compound; symmetry; system; method; remark; result
Li2STe3Tl2; C2, no. 5; under biaxial strain of -0.5% in the (001) plane; TASK; -; calculated band-gap energy 1.39 eV
Bi2S2Te; I4/mmm, no. 139; -; HISS; -; lowest zone-centre optic mode frequency (negative when imaginary) -67.13 1/cm
CaPdRhP2; I-4m2; on the lattice of CaPdNiP2; r²SCAN; -; "⟨dNN⟩ 2.421 Å; average of the 4 shortest interatomic distances from the Rh site 2.406 Å"
FeNaSe2; I-4m2, no. 119; -; HSE; not the ground state; "density of states within about 0.2 eV of the Fermi energy 0.129 states/eV per atom; electron spin polarization in an energy window around EF 98.01 %; maximum site-projected spin moment 3.341 μ_B"
rhombohedral Al4C3; R-3m, no. 166; sheared by +2.25% between the [1-100] and [0001] axes; GGA-PBEsol; -; calculated direct band gap 1.916 eV
AsGa3InSb3; R3m, no. 160; under biaxial strain of -3% in the (0001) plane; LDA; -; "density of states within about 0.2 eV of the Fermi energy 0.092 states/eV per atom; energy difference ΔE with respect to the unstrained lattice 19.57 meV/atom; average of the two in-plane principal stresses (tension taken as positive) -3.853 GPa"
AsBaHMg; P4/nmm, no. 129; -; PET-MAD-S 1.6 (machine-learned potential); -; "Voigt–Reuss–Hill shear modulus 28.47 GPa; aggregate Young's modulus Y (VRH) 68.42 GPa; single-crystal elastic constant C11 95.41 GPa; single-crystal elastic constant C12 8.14 GPa; single-crystal elastic constant C13 22.76 GPa; single-crystal elastic constant C33 52.63 GPa"
InN6Sc5; Pmmm, no. 47; -; SCAN; -; calculated band-gap energy 0.84 eV